Simulation summary

## Zn/Zr co-substituted wurtzite GaN with cation-site fractions of 4.17% Zn and 4.17% Zr, stress-free, single Ga44Zn2Zr2N48 special quasirandom structure, collective polarization reversal through the hexagonal-BN-like intermediate
DFT-LDA results
remark: not checked against measurements
energy barrier for polarization reversal: 421.5 meV per formula unit
energy of the switched state relative to the initial state, with the dopant sites unchanged: 1.0 meV per formula unit
Ps along c (ΔP/2): 133.8 μC cm⁻²

## zincblende cadmium sulfide, interstitial oxygen
DD-RSH-CAM results
remark: a lower state may be missing; a charge may not be stable; this method missed its lab check
(0/−2) defect level above the top of the valence band: 2.57 eV
(0/−2) defect level below the bottom of the conduction band: 0.11 eV

## amorphous InGaZnO4 cooled from the melt at 270 K/ps, O atom (bonded to 2 Ga and 1 Zn; 3.44 Å from the defect) at interstitial H (charge -1; as a hydroxyl; nearest metals In at 2.7 Å, In at 2.8 Å, Ga at 3.2 Å, In at 3.5 Å and Zn at 3.5 Å)
r2SCAN meta-GGA results
remark: such values missed their lab check; a learned potential made the glass; it may ionize in a larger cell; metals trap two of the electrons, and in HSE06 such forms are almost never as stable as charge +1
¹⁷O quadrupole coupling C_Q (eQV_zz/h): 5.02 MHz
asymmetry parameter of the nuclear quadrupole interaction: 0.69

## Ru(0001), with a quarter layer of O in hcp hollows (2×2), C atom (bonded to H and 2 C; one of 5 alike) of intact adsorbed PhSH, coverage 0.99 per nm²
RPBE ΔSCF on r2SCAN+rVV10 geometries results
remark: its lab check passed, but had no case like this; at best metastable, as a reacted form is lower
C 1s binding energy (referenced to the Fermi level, calibrated to one measured line): 284.35 eV

## gaseous RuF4, name: ruthenium tetrafluoride
ωB97M-V//ωB97X-D3(BJ) results
spin multiplicity of the lowest electronic state: 5

## SiMeCl3 adsorbed on bare Rh(111), coverage 1.01 per nm², intact
rev-vdW-DF2 results
remark: the same calculation in r2SCAN+rVV10 missed its lab check; at best metastable, as a reacted form is lower in r2SCAN+rVV10
binding energy to the surface (negative if bound): -0.62 eV

## gas-phase reaction Si(NH2)(OMe)3 → Si(OMe)3 + NH2
CCSD(T)//PBE0-D3(BJ) results
remark: not checked against measurements
BDE_298: 482.2 kJ mol⁻¹

## OH-covered wurtzite CoO(0001) (5.7 bridging OH/nm²) as a model for the native oxide on Co, reaction O-H* + Ru(EtCp)2 → O-Ru(EtCp)* + EtCpH (Ru(EtCp)2 = bis(ethylcyclopentadienyl)ruthenium) at a full inhibitor layer of aniline (bound by aniline + OH* → C6H6N* + H2O; 3.6 per nm²), 1.40 nm² slab cell, gas phase at 10 Pa
transition-state theory on rev-vdW-DF2//r2SCAN+rVV10 results
remark: not checked against measurements; a higher saddle may lie on the way; an unconfirmed saddle; other bonds change too; this method nearly closes the oxide's gap; with estimated vibrations
log10(r_net / s⁻¹) per site at 150 °C, competing reactions neglected: -29.6
log10(r_net / s⁻¹) per site at 250 °C, competing reactions neglected: -24.1
log10(r_net / s⁻¹) per site at 350 °C, competing reactions neglected: -20.4

## thermal ALD of Mo on Mo(110) from Mo(CH2CHCHCH2)3, then O2, then CH3OH, doses: 10 Pa for 2 s then 100 Pa for 10 s then 100 Pa for 10 s, with 5 s purges
a mean-field microkinetic model on optB88-vdW//rev-vdW-DF2 (worse than guessing on published processes) results
remark: this model missed its lab check; the precursor already loosens a ligand as it lands; the model has no sink for the precursor's carbon, so any that stays limits growth; saturation is unsure, as dense layers rebuild the surface
ALD window lower temperature limit, 50–400 °C scan: 150 °C

## bare Co(0001) surface, reaction MoO2Br2 → MoOBr2* + O*, 0.84 nm² slab cell, gas phase at 10 Pa
transition-state theory on r2SCAN+rVV10 results
remark: this method missed its lab check on sticking probabilities; from a constrained structure, not a true saddle; the adsorbed molecule has a nearly broken bond; the product can fall back, so it assumes a further step that takes 1 s; with estimated vibrations
log10(r_net / s⁻¹) per site at 150 °C, competing reactions neglected: -7.6
log10(r_net / s⁻¹) per site at 250 °C, competing reactions neglected: -6.2
log10(r_net / s⁻¹) per site at 350 °C, competing reactions neglected: -5.3
log10(r_net / s⁻¹) per site at 450 °C, competing reactions neglected: -4.6

## HfF4 adsorbate on non-crystalline HfO2 with an areal density of 6.7 OH groups per nm², molecular adsorbate, areal density 0.84 nm⁻²
HSE06-D3//r2SCAN+rVV10 results
remark: not checked against measurements; one small patch, and a learned potential made the glass
binding energy to the surface (negative if bound): -3.16 eV

## α-cristobalite SiO2(101) with 4.9 single silanols per nm², etch step (*CH2)2(*O)SiF + HCl(g) → (*CH2)(*O)SiClF + *CH3 (HCl breaking the Si-C back bond; CH2 in place of two of the site's O neighbours), 1.63 nm² cell
r2SCAN+rVV10 results
interatomic Si-Cl distance in the activated complex (bond made by the reaction): 2.86 angstrom
interatomic C-H distance in the activated complex (bond made by the reaction): 1.14 angstrom
interatomic Cl-H distance in the activated complex (bond cleaved by the reaction): 1.99 angstrom
interatomic Si-C distance in the activated complex (bond cleaved by the reaction): 2.19 angstrom
ν_imag of the transition state (lower bound): 146 cm⁻¹